1. Nb3WCo2Ge3 in Amm2, no. 38: HLE17 DOS near E_F (about ±0.2 eV) 0.554 states/eV per atom, spin polarization near E_F 10.49 %, maximum site-projected spin moment 0.713 Bohr magnetons
2. LiAgAl2Sn2Se8 in Imm2: PET-OMAD-S (machine-learned potential) formation energy from the elements -0.61 eV/atom
3. Ta4MoTe10 in R3m, no. 160: SG4 DOS near E_F (about ±0.4 eV) 0.592 states/eV per atom
4. Sn2SeSO10 in C2, no. 5: DFT-HSE06 calculated smallest direct gap 4.283 eV
5. Ta3Ir4Co in P4/mmm: DFT-r2SCAN volume per atom 15.2 Å³ per atom
6. CaIn2O4 in Fd-3m, no. 227: DFT (LDA) (remark: doubtful) harmonic mean of the directional hole effective masses 1.703 m_e
7. YScN2 in C2: DFT-r2SCAN harmonic mean of the directional hole effective masses 0.373 m_e
8. MgPb4SSe4 in I4/m, no. 87, under 3 GPa: DFT-r2SCAN electron band mass 0.22 m_e
9. B7N5P2 in R3m, +0.75% biaxial strain in the (11-20) plane: SevenNet-0 (machine-learned potential) strain-induced change in total energy 1.404 meV atom⁻¹, avg. in-plane stress (+ = tension) 3.902 GPa
10. MgHf2Ni9 in P4/mmm, no. 123, (001)-plane biaxial strain: +2.4%: DFT-PBEsol DOS near E_F (about ±0.4 eV) 0.912 states/eV per atom, spin polarization near E_F -15.22 %, maximum site-projected spin moment 0.295 Bohr magnetons, avg. in-plane stress (+ = tension) 5.258 GPa
11. BaCaGeS4 in P21/m, no. 11, under uniaxial strain of -3% in the [100] direction: DFT-r2SCAN electron band mass 0.87 m_e
12. CaAs in P-62m, no. 189: HSE03 calculated smallest direct gap 1.422 eV